C2Lu4SbSn (space group P-6m2) by BEEF-vdW => volume per atom 20.8 Å^3/atom
AlO3PSe (space group P1) by r2SCAN (remark: without LO-TO splitting) => highest optical phonon frequency at Γ 1083 cm⁻¹